DFT results

compound & symmetry & system & method & remark & result & experiment \\
\hline
Mo4GaGeC2 & P-6m2 & - & MACE-MPA-0 (machine-learned potential) & - & cell volume per atom 13 Å³/atom & - \\
rhombohedral Al4PtCoRh2 & R-3m, No. 166 & +1% isotropic strain within the (0001) plane & r2SCAN meta-GGA & - & density of states within about 0.2 eV of the Fermi energy 0.218 states/eV per atom; near-E_F spin polarization 34.38 %; largest local magnetic moment (spin contribution) 1.359 μB & - \\
tetragonal Sr2STe & P4/nmm, No. 129 & - & SCAN & - & reciprocal of the direction-averaged inverse hole effective mass 0.669 m_0 & - \\
monoclinic ReTa4Te10 & Cm, No. 8 & (001) in-plane biaxial strain of +2%, no out-of-plane cell relaxation & rVV10 & - & density of states within about 0.4 eV of the Fermi energy 0.559 states/eV per atom; E(ε) − E(0) 7.003 meV atom⁻¹; direction-averaged in-plane stress σ_ip (positive for tension) 1.938 GPa & - \\
trigonal Pb3STe2 & P-3m1, No. 164 & - & HSE06 hybrid DFT & - & calculated band gap 1.0 eV & - \\
SrHg2InBi & C2/m & - & MACE-MPA-0 (machine-learned potential) & - & cell volume per atom 30 Å³/atom & - \\
cubic AlRuNbMg & F-43m, No. 216 & - & HSE06 hybrid DFT & - & calculated band gap 0.8 eV & - \\
PbZrO3 & Amm2 & +1.5% uniaxial strain along [001], other dimensions held & r²SCAN+SOC & - & CBM effective mass 0.40 m_0 & - \\
cubic CoV4Nb & F-43m, No. 216 & - & DFT (PBEsol) & - & cell volume per atom 14 Å³/atom & - \\
trigonal Mo3NbS7Se & P3m1, No. 156 & - & DFT-LDA & doubtful: it includes the strain energy of another functional's geometry & heat of formation -1.1 eV atom⁻¹ & - \\
Ga5AsSb4 & I-4 & +1.5% biaxial strain in the (110) plane, other dimensions held & HSE06 hybrid DFT & - & calculated minimum direct energy gap 0.494 eV; E(ε) − E(0) 4.592 meV atom⁻¹; direction-averaged in-plane stress σ_ip (positive for tension) 1.903 GPa & unstrained GaAs0.2Sb0.8 (alloy, F-43m): band gap = 0.68 eV (polycrystal, 300 K, optical) \\
rhombohedral Ag4Ni3Co & R3m, No. 160 & - & N12 & - & calculated band gap 0.0 eV & - \\
tetragonal PdScAs2 & P4/nmm, No. 129 & - & DFT (PBEsol) & - & heat of formation -0.8 eV atom⁻¹ & - \\
monoclinic Pt4Co2Pd2Fe & Cm, No. 8 & - & DFT-LDA & - & density of states within about 0.2 eV of the Fermi energy 1.079 states/eV per atom; near-E_F spin polarization -40.94 %; largest local magnetic moment (spin contribution) 2.988 μB & - \\
GdAgSe2 & I41md & at 6 GPa & DFT (PBEsol) & - & magnetization M 1.8 μ_B/atom & - \\
tetragonal Al2NiCoIr2Hf2 & P-4m2, No. 115 & +1% uniaxial deformation along [100] & r2SCAN meta-GGA & - & density of states within about 0.2 eV of the Fermi energy 0.413 states/eV per atom; near-E_F spin polarization 32.43 %; largest local magnetic moment (spin contribution) 1.423 μB; E(ε) − E(0) 1.041 meV atom⁻¹; uniaxial normal stress (compression negative) 2.003 GPa & - \\
orthorhombic Al4Ga2AsSb5 & Pmm2, No. 25 & - & DFT (PBEsol) & without LO-TO splitting & highest-frequency Γ mode without LO–TO splitting 332 cm⁻¹ & - \\
tetragonal Sc3O4Br & P4/mmm, No. 123 & same cell size and shape as Lu3O4Br & HSE06 hybrid DFT & - & average nearest-neighbor distance ⟨d_NN⟩ 2.292 Å; mean distance between the Sc site and its first-shell neighbors 2.189 Å & - \\
orthorhombic Cd3Ti5 & Cmmm, No. 65 & - & HSE06 hybrid DFT & - & B_0 106 GPa & - \\
trigonal Sc2YSe3 & P-3m1, No. 164 & - & r2SCAN meta-GGA & - & crystallographic density D_x 5.329 g/cm3; average nearest-neighbor distance ⟨d_NN⟩ 2.764 Å; cell parameter a 3.934 Å; lattice parameter c 9.664 Å; mean bond length between the Se site and its 6 nearest neighbours 2.786 Å & - \\
CsCaBi & P4/nmm & at 3 GPa & r2SCAN meta-GGA & - & elastic stiffness c33 45.16 GPa; elastic stiffness c44 2.05 GPa; Poisson's ratio (Voigt–Reuss–Hill average) 0.388; aggregate compressional wave velocity V_P 2.727 km s⁻¹; polycrystalline shear wave velocity 1.165 km s⁻¹; Θ_D (elastic) 114.6 K & - \\
trigonal Y3PSb2 & P-3m1, No. 164 & +1.5% isotropic strain within the (0001) plane & r2SCAN meta-GGA & - & cell volume per atom 28 Å³/atom & - \\
IrNi3Au6Al2 & P3m1 & - & DFT-LDA & doubtful: it includes the strain energy of another functional's geometry & heat of formation 0.0 eV atom⁻¹ & - \\
infinite-layer NiLaO2 & - & uniaxial ε_[001] = +2.4%, ε_⊥ = 0 & HSE06 hybrid DFT & - & density of states within about 0.2 eV of the Fermi energy 0.066 states/eV per atom; near-E_F spin polarization 71.36 %; largest local magnetic moment (spin contribution) 1.028 μB; E(ε) − E(0) 6.084 meV atom⁻¹; uniaxial normal stress (compression negative) 6.004 GPa & - \\
trigonal Sn4GeS4Se6 & P3m1, No. 156 & - & PBE0 & doubtful: the run may have ended in a false, metastable or unconverged electronic or spin state & calculated minimum direct energy gap 1.821 eV & - \\
tetragonal TaPb2ScO6 & P4/mbm, No. 127 & -2% uniaxial deformation along [100] & HSE06 hybrid DFT & - & calculated band gap 2.9 eV & - \\
cubic Fe13Ge3 & Pm-3m, No. 221 & (001) in-plane biaxial strain of +1.5%, no out-of-plane cell relaxation & r2SCAN meta-GGA & doubtful & E(ε) − E(0) 4.789 meV atom⁻¹; direction-averaged in-plane stress σ_ip (positive for tension) 4.441 GPa & - \\
UCo5Si3 & P4/mmm & - & HISS & - & density of states within about 0.2 eV of the Fermi energy 0.336 states/eV per atom; near-E_F spin polarization -26.64 %; largest local magnetic moment (spin contribution) 1.963 μB & - \\
monoclinic V2Cu2Se3S3 & Pm, No. 6 & - & r2SCAN meta-GGA & - & heat of formation -0.6 eV atom⁻¹ & - \\
trigonal Re2V2S3Te5 & P3m1, No. 156 & - & r²SCAN+rVV10 & doubtful & magnetization M 0.2 μ_B/atom & - \\
rhombohedral BiAu3Na2RbAs & R3m, No. 160 & - & DFT (PBEsol) & - & cell volume per atom 26 Å³/atom & - \\
tetragonal Zr2GePTe2 & P-4m2, No. 115 & - & HSE06+D3(BJ) & - & calculated band gap 0.0 eV & - \\